Simulation summary

Hf7Se12S2 [P-3, No. 147] / r2SCAN+rVV10 / net magnetization 0.00 μ_B/atom
Pd7Bi8 (10-10) [P-3m1, No. 164] / r2SCAN+rVV10 / surface formation energy 0.93 J m-2
KBa3SbTe2 [Cc, No. 9], neutral vacant Te site, Te-rich / r2SCAN+rVV10 / E_f 4.60 eV
As2S15 [C2/c, No. 15], antisite As on the S sublattice / the study of a defect (r2SCAN+rVV10, along one configuration coordinate) / defect emission linewidth (FWHM) at T = 300 K 0.25 eV / Huang-Rhys factor of the defect 7.3
Cr2Ge3O12 [C2/c] / HSE / calculated minimum vertical gap between the valence and conduction bands 2.49 eV / calculated energy gap including spin-orbit interaction 2.41 eV
rhodonite (manganese metasilicate) [P-1, No. 2] / r2SCAN+U (remark: the magnetic order is undecided) / net magnetization 0.20 μ_B/atom
InGa2N3 [Cmc2_1, No. 36] / HSE / calculated E_gap 1.99 eV
CsTa14Nb4W16S4 [P4/mmm, No. 123] / r²SCAN / mass density 14.39 g/cc / decomposition energy ΔE_d (compound minus competing phases) 30 meV/atom / E_coh per atom 7.43 eV atom⁻¹ / electronic density of states at the Fermi level N(E_F) 0.65 per eV per atom
Ca4Ta2O9 [P-3c1, No. 165] / r²SCAN / calculated E_gap 5.09 eV
Rb13Ag2P5 [Cmcm, No. 63] / HSE / calculated minimum vertical gap between the valence and conduction bands 0.99 eV / calculated energy gap including spin-orbit interaction 0.75 eV
KWO3 (10-10) [P6_3/mmc, No. 194] / r²SCAN / work function φ 2.14 eV
TiNb2C2 [C2/c, No. 15] / r²SCAN / net magnetization 0.00 μ_B/atom
Pt5Si4 [I4/m] / r²SCAN / mass density 12.04 g/cc / E_coh per atom 5.80 eV atom⁻¹ / electronic density of states at the Fermi level N(E_F) 0.304 per eV per atom
Zr36Ni11N12Po [Pmm2, No. 25] / r²SCAN / volume per atom 16.4 Å^3/atom
Li3SbSe4 [Pna21] / r2SCAN+rVV10 / net magnetization 0.00 μ_B/atom
Ni3CoO6 [Pc, No. 7] / r²SCAN / volume per atom 8.8 Å^3/atom
Tl2TiF6 [R-3m, No. 166] / HSE / formation enthalpy -2.88 eV atom⁻¹
Sc6Mg6ReAu11Sn12 [Pm, No. 6] / GGA-PBEsol / bulk modulus B 89 GPa
V2O3 (vanadium sesquioxide) [P2/c, No. 13] / r2SCAN, with faces that a learned potential relaxed and DFT didn't / E_f (5 nm NP, from slabs relaxed by MLIP, not DFT) -2.462 eV atom⁻¹
Ag4Nb5MoO15F5 [P1, No. 1] / r2SCAN+rVV10 / decomposition energy ΔE_d (compound minus competing phases) 43 meV/atom
GdSnTaO6 [P2_1/c, No. 14] / r²SCAN / mass density 8.11 g/cc / decomposition energy ΔE_d (compound minus competing phases) 45 meV/atom / E_coh per atom 6.51 eV atom⁻¹
W31N48 [P-31m, No. 162], anion: N / r²SCAN / hydrolysis reaction energy ΔE for NH3 generation -0.86 eV per H₂O
PbCu2O4 [I4_1/a, No. 88] / r2SCAN+U / bulk modulus B 154 GPa
Tl3PmCl6 [P2_1/c, No. 14] / r2SCAN+rVV10 / elastic shear modulus 6 GPa / elastic modulus (E) 16 GPa
LaCuTeSe (01-13) [P3m1, No. 156] / r2SCAN+rVV10 / surface formation energy 0.48 J m-2
LiCrF6 (1-11) [R-3, No. 148] / r2SCAN+U+rVV10 / VBM depth below vacuum 8.93 eV
Pd2Cd3 [P4_132, No. 213] / r2SCAN+rVV10 / net magnetization 0.00 μ_B/atom
TmI3 (thulium(III) iodide) [Cmcm, No. 63] / r2SCAN+rVV10 / volume per atom 37.8 Å^3/atom
LiCa4B3N6 [Im-3m, No. 229] / r²SCAN / calculated E_gap 2.73 eV
Mn2InSbO6 [P1] / r2SCAN+U / bulk modulus B 142 GPa
Cu2AuO4 [C2/c], (110) surface / r2SCAN+U+rVV10 (remark: may be polar) / surface formation energy 1.34 J m-2
V2Te [Pmmn] / r²SCAN / net magnetization 0.00 μ_B/atom